DFT results

HCOOH adsorbed on Mo(110) with an Br precoverage of 5.3 nm⁻², 1.12 nm² cell; rev-vdW-DF2 (remark: the layer rearranges into a higher form than its reference, and a lower one may exist); shortest O–Mo bond length between adsorbate and surface: 2.10 angstrom; shortest C–Mo bond length between adsorbate and surface: 2.44 angstrom; length of the longest O-C bond within the adsorbed species: 1.47 angstrom; C-H bond length of the adsorbed species: 1.10 angstrom; O-H bond length of the adsorbed species: 0.99 angstrom